r2SCAN gives Ca3Zn4Al7 (C2/m) a calcium 3d density of states at the Fermi energy per eV per calcium atom of 0.40, a zinc 3d density of states at the Fermi energy per eV per zinc atom of 0.012 and an aluminum 3p density of states at the Fermi energy per eV per aluminum atom of 0.32. r2SCAN gives AuGa (Pnma) an elastic shear modulus of 28.1 GPa, an E-modulus of 77.1 GPa, a Poisson coefficient of 0.37, a crystal density of 12.5 g/cm^3, a bulk modulus of elasticity of 98.8 GPa and a universal anisotropy index A^U of 2.7. r²SCAN+rVV10 predicts that LaSn2Sb (P4/mmm) has a n(Sn 5p) per atom summed over filled states of 2.4, a mean energy of the filled tin 5p states measured from the Fermi level of -2.84 eV, a n(Sb 5s) per atom summed over filled states of 1.6, a mean energy of the filled antimony 5s states measured from the Fermi level of -9.28 eV, a n(Sb 5p) per atom summed over filled states of 3.2 and a mean energy of the filled antimony 5p states measured from the Fermi level of -2.83 eV. r²SCAN+U gives Gd2PuO6 (Immm) a mean Bader atomic volume of gadolinium of 13.8 Å³, a mean Bader atomic volume of plutonium of 13.6 Å³ and a mean Bader atomic volume of oxygen of 12.5 Å³. r2SCAN predicts that RuSi64 (P-43m) has a me* of 0.84 m_0. r2SCAN gives Y2Pd5Ga5 (Pmmm) a n(Y 4d) per atom summed over filled states of 1.9, a mean energy of the filled yttrium 4d states measured from the Fermi level of -2.40 eV, a n(Pd 4d) per atom summed over filled states of 9.3, a mean energy of the filled palladium 4d states measured from the Fermi level of -3.43 eV, a n(Ga 4s) per atom summed over filled states of 1.0 and a mean energy of the filled gallium 4s states measured from the Fermi level of -7.09 eV. HSE06 gives SrAuBi (P63/mmc) a theoretical fundamental gap including spin–orbit effects of 0.00 eV. r2SCAN gives Ti3Cu4Ga2 (C2/m) an elastic modulus c44 of 66.2 GPa, an elastic modulus c55 of 71.5 GPa, an elastic modulus c66 of 76.6 GPa, an elastic modulus c15 of -28.5 GPa, an elastic modulus c25 of -4.3 GPa and an elastic modulus c35 of -16.5 GPa. r2SCAN gives Ba3In3Ga8 (Immm) a Drude plasma energy ħΩ_p of 3.78 eV, an rms electron group velocity at EF of 6.20 ×10⁵ m/s, an electrical resistivity times electron MFP of 23.1 ×10⁻¹⁶ Ω m², a min. plasma freq. of 2.90 eV, a maximum plasma energy ħω_p of 4.49 eV and a product of resistivity and electron mean free path along the most favourable axis of 18.4 ×10⁻¹⁶ Ω m². r2SCAN gives Ba2Cu6As3 (P-62m) a DOS at the Fermi level of 0.16 per eV per atom. r2SCAN predicts that CaMg2In4 (I4/mmm) has a real relative permittivity (n² − k²) at 633 nm of -14 and an ε2 at 633 nm of 26. r2SCAN predicts that CuS2 (Pnnm) has a n(Cu 3d) per atom summed over filled states of 9.6, a mean energy of the filled copper 3d states measured from the Fermi level of -2.78 eV, a n(S 3p) per atom summed over filled states of 4.4 and a mean energy of the filled sulfur 3p states measured from the Fermi level of -4.52 eV.